Calculated properties

r²SCAN+rVV10 predicts that EtSH adsorbed on Si(100)-(2×1), with one NH2 and one H on each dimer, and every NH2 on the same side of the row (coverage 0.85 per nm², intact) has a deformation energy of the surface of 0.04 eV, a deformation energy of the adsorbate of 0.00 eV, an interaction energy of the deformed adsorbate and surface of -0.44 eV and a nonlocal dispersion term of the adsorption energy of -0.22 eV. r2SCAN meta-GGA predicts that heavily doped InAs (F-43m) with 3.7% substitution of As by Si ([Si] = 6.6×10²⁰ cm⁻³) (periodic array of neutral dopants, at the undoped r2SCAN+rVV10 lattice, no spin-orbit coupling) (remark: not checked against measurements) has a number of free holes per dopant of 1.